DFT results

compound & symmetry & functional & theoretical E$_{gap}$ [eV] \\
\hline
monoclinic Pb$_{3}$Se$_{2}$Te & P2$_{1}$/m & HSE12s & 0.86 \\